{"formula": "rhombohedral LaAlO3", "case": "(H_i–F_O) defect complex, charge 0, C1 symmetry", "xc": "PBEsol at r2SCAN's lattice", "bond length r(H–Al) at the defect centre (80-site cell, one-point Brillouin-zone sampling) [angstrom]": 1.878, "bond length r(F–Al) at the defect centre (80-site cell, one-point Brillouin-zone sampling) [angstrom]": 1.907}